## 1T-TaS2 (space group P-3m1)
LDA (VWN) results
electronic DOS in a window of about ±0.2 eV centered on the Fermi energy: 0.528 states/eV per atom
⟨vF⟩: 5.058 10⁵ m/s